Calculated properties

crystal, symmetry, system, method, remark, result
amorphous Ga-Zn oxide (Ga:Zn = 2:1), -, "O atom (neighbours Ga at 1.88 Å (which has 4 O), Ga at 1.91 Å (4 O), Zn at 1.93 Å (3 O); 2.98 Å from the defect) at an O vacancy (charge +2; the missing O was bonded to 2 Ga and 1 Zn; nearest metals Zn at 2.6 Å, Zn at 3.0 Å, Ga at 3.1 Å, Ga at 3.2 Å and Ga at 3.6 Å)", LAK ΔSCF on r²SCAN geometries, "not checked against measurements; a learned potential made the glass; without the cell's charged background, about 0.2 eV higher per unit of positive charge", core-level O 1s binding-energy shift (relative to its element's mean in the defect-free film) 0.87 eV
bixbyite Y2O3, -, "silicon–vacancy defect pair (Si_Y–Va_Y), charge -2, on the Y site with 6 O at 2.25 to 2.33 Å", DFT-r2SCAN, such values missed their lab check, "initial-state O 1s binding-energy shift from the perfect crystal (one atom 1.3 Å from the defect's centre) -0.50 eV; initial-state O 1s binding-energy shift from the perfect crystal (one atom 2.6 Å from the defect's centre) 0.39 eV; initial-state O 1s binding-energy shift from the perfect crystal (one atom 2.7 Å from the defect's centre) 0.38 eV; initial-state O 1s binding-energy shift from the perfect crystal (one atom 2.8 Å from the defect's centre) -1.22 eV; initial-state O 1s binding-energy shift from the perfect crystal (one atom 3.2 Å from the defect's centre, the lower in value of 2 sorts there) -1.26 eV; initial-state O 1s binding-energy shift from the perfect crystal (one atom 3.2 Å from the defect's centre, the higher in value of 2 sorts there) -1.09 eV"
Hf at an Ti site in a-Ru50Ti50, -, mean over sites, RPBE on r²SCAN geometries, not checked against measurements; a learned potential made the glass; only 1 site gave a value, substitution energy (against bulk Hf and bulk Ti) 0.29 eV
"thermal ALD of ZrSi2 on Si-terminated ZrSi2(021) (axes c < a < b) from Zr(CH3)2Cp2, then Si2Cl6, then H2", -, "doses: 10 Pa for 2 s then 100 Pa for 10 s then 100 Pa for 10 s, with 5 s purges", a mean-field microkinetic model on optB88-vdW//rev-vdW-DF2 (worse than guessing on published processes), "this model missed its lab check; the model has no sink for the precursor's carbon, so any that stays limits growth; no growth of ZrSi2, with solid C favoured; that may be false, as this functional puts deposition too far uphill", net Si growth per cycle (200 °C) 0.0092 atoms/nm²; net Zr growth per cycle (200 °C) 0.00 atoms/nm²
amorphous In-Ga oxide (In:Ga = 3:1), -, "O atom (bonded to 3 In and 1 Ga; 2.69 Å from the defect) at an O vacancy (charge 0; the missing O was bonded to 3 In and 1 Ga; nearest metals In at 1.7 Å, In at 2.0 Å, Ga at 2.4 Å, In at 2.7 Å and In at 3.6 Å)", HSE06 on r²SCAN geometries, such values missed their lab check; a learned potential made the glass, quadrupole coupling C_Q of ¹⁷O 4.58 MHz
"fluorinated α-Al2O3(0001), with 10.2 F per nm²", -, "ligand transfer F* + Sn(acac)2 → acac* + SnF(acac), which hands acac to a top Al atom (originally bonded to 2 O and 2 F), 1.37 nm² cell", rev-vdW-DF2//r²SCAN+rVV10, r2SCAN+rVV10 missed its lab check on barriers; a lower path may exist; a more strongly bound state lies off this path; the saddle covers only part of the step; the saddle may be that of another motion; the starting site has a lower form, "overall barrier (largest rise from any state to a later one, desorption included) 0.78 eV"
non-crystalline Ga-Zn oxide of metal composition Ga:Zn = 1:2, -, "H atom (neighbours Ga at 1.54 Å (which has 3 O); nearest O at 2.68 and 2.73 Å; H at 2.07 Å) at an O vacancy holding two H (charge 0; as two H on metals; the missing O was bonded to 1 Ga and 3 Zn; nearest metals Zn at 2.0 Å, Ga at 2.2 Å, Zn at 2.3 Å, Zn at 2.3 Å and Ga at 3.3 Å)", HSE06 on r²SCAN geometries, "such values missed their lab check, which had only other elements; a learned potential made the glass", quadrupole coupling C_Q of ²H 0.085 MHz; field-gradient asymmetry η 0.04
monoclinic ZrO2, "P21/c, monoclinic", "selenium incorporated on the oxygen sublattice, on the O site with 3 Zr neighbours at a mean 2.09 Å, net spin 1 μB at charge +1 and 0 μB at charge 0", DFT-HSE06, "it has rearranged away from the named sites; one charge is never the lowest (negative U); the host also self-traps holes; from an extrapolated curve; such barriers missed their lab check, and real ones can be far lower", classical capture barrier from the configuration-coordinate curves (hole capture at charge 0) 0.42 eV
"freestanding Hf0.5Zr0.5O2 membrane with (010) faces and 6 cation layers, derived from the antipolar orthorhombic Pbca polymorph", -, "indexed on a 10.0 × 5.2 × 5.1 Å cell, Hf and Zr in alternate planes, with 2 HF taken up on each face per 51 Å² cell", r²SCAN+rVV10, not checked against measurements, surface stress along the cell's 5.06 Å edge (positive if tensile) -0.10 N/m; surface stress perpendicular to the cell's 5.06 Å edge (positive if tensile) -0.40 N/m; magnitude of the shear surface stress along the cell's 5.06 Å edge 0.00 N/m
V_Al near the Al2O3/Al0.25Ga0.75N(0001) interface, -, "0.8 Å into the Al0.25Ga0.75N from interface 1, the Ga face, (0001), of Al0.25Ga0.75N against Al2O3, at a site bonded to 3 N + 1 O", DFT-HSE06, one site in one model; the defect moves or rebonds away from this site; includes a wider rearrangement of the stack; not converged with the cell's size; this method missed its lab check; includes rebonding, vertical level above valence band of Al0.25Ga0.75N (charge +3 to +2) 3.03 eV; relaxation energy after the vertical transition (charge +3 to +2) 1.58 eV; vertical level above valence band of Al0.25Ga0.75N (charge +2 to +3) -0.30 eV; relaxation energy after the vertical transition (charge +2 to +3) 1.75 eV; mass-weighted displacement ΔQ between the charge states (+3/+2) 12.8 amu^½ Å
bare Si(100)-p(2×2) surface with asymmetric dimers, -, "one impact of a neutral 25 eV F atom, incident along the normal, aimed at a point 0.1 Å from the highest Si atom, on a line that passes 0.10 Å from Si at the top and 1.82 Å from Si 1.4 Å below the top, slab at 0 K, depths below the host's highest atom, negative above it", r²SCAN molecular dynamics, "the pseudopotentials make the closest collision's repulsion too low; one trajectory, not a mean", distance from the projectile to its nearest atom (at 0.6 fs) 3.32 Å; distance from the projectile to its nearest atom (at 4.4 fs) 2.69 Å; distance from the projectile to its nearest atom (at 8.2 fs) 2.05 Å; distance from the projectile to its nearest atom (at 11.8 fs) 1.41 Å; distance from the projectile to its nearest atom (at 15.6 fs) 1.03 Å; distance from the projectile to its nearest atom (at 21.2 fs) 1.87 Å
the reaction CCCHCHCO* → CHCHCC* + CO* on Ir(100), -, -, harmonic transition-state theory on RPBE//rev-vdW-DF2, -, "log10 of the forward rate constant in s⁻¹ (200 °C) 9.9; log10 of the forward rate constant in s⁻¹ (300 °C) 10.5; log10 of the forward rate constant in s⁻¹ (400 °C) 10.9; log10 of the backward rate constant in s⁻¹ (300 °C, per site at unit coverages) 0.8"
amorphous In-Zn oxide (In:Zn = 5:1), -, "O atom (neighbours In at 2.10 Å (which has 5 O), In at 2.14 Å (5 O), In at 2.19 Å (5 O); 3.18 Å from the defect) at an O vacancy (charge +2; the missing O was bonded to 3 In; nearest metals In at 2.3 Å, In at 2.5 Å, In at 3.2 Å, In at 3.6 Å and In at 3.7 Å), 1 eV broadening, energy scale calibrated to ZnO's measured peak", LAK with a full core hole on r²SCAN geometries, not checked against measurements; a learned potential made the glass; includes a lasting rearrangement of the glass, peak cross-section of the O K-edge absorption (1st of 7 peaks) 0.67 Mb; peak cross-section of the O K-edge absorption (2nd of 7 peaks) 0.80 Mb; peak cross-section of the O K-edge absorption (3rd of 7 peaks) 0.75 Mb; peak cross-section of the O K-edge absorption (4th of 7 peaks) 0.63 Mb; peak cross-section of the O K-edge absorption (5th of 7 peaks) 0.59 Mb; peak cross-section of the O K-edge absorption (6th of 7 peaks) 0.35 Mb
amorphous In-Ga-Zn oxide (In:Ga:Zn = 2:3:1), -, "O atom (bonded to 3 Ga at 1.84 to 1.90 Å), defect-free, quenched sample 7", HSE06 on r²SCAN geometries, such values missed their lab check; a learned potential made the glass, quadrupole coupling C_Q of ¹⁷O 6.21 MHz
alpha-quartz SiO2, P3221, "Ge on Si's site next to S on O's site, charge -1, spin 1/2, about C1 symmetry, nucleus: O with 1 Si at 1.59 Å and 1 Ge at 1.84 Å, 1.84 Å from the atom with the most spin", r²SCAN on HSE06 geometries, "a lower, rearranged state exists; in a test radical the isotropic part was over 25% off the all-electron value", isotropic ¹⁷O hyperfine coupling a -132 MHz; axial ¹⁷O hyperfine coupling b (A∥ = a + 2b) -24.9 MHz
single Hf adatom at a close-packed step of fcc Co(100), -, -, transition-state theory on r²SCAN+rVV10 with RPBE's prefactor, "this method missed its lab check on barriers; the adatom is metastable, as it's lower once it enters or rearranges the surface", rate per path of hopping on the terrace (25 °C) 1.6e+06 s⁻¹; rate per path of hopping on the terrace (100 °C) 2.5e+07 s⁻¹; rate per path of hopping on the terrace (250 °C) 5.7e+08 s⁻¹; rate per path of hopping on the terrace (400 °C) 3.2e+09 s⁻¹